LaGeP₂ in P1, #1
functional: r²SCAN+rVV10
density: 5.08 g/cm³
energy above competing phases: 59 meV/atom